ilmenite-type TlSbO3, at 300 K | r2SCAN+rVV10 | frequency below which heat is carried (50%): 85 cm-1 | frequency below which heat is carried (90%): 293 cm-1
Bi2TeS2 in R3m, at 300 K | r2SCAN+rVV10 | frequency below which heat is carried (50%): 23 cm-1 | frequency below which heat is carried (90%): 73 cm-1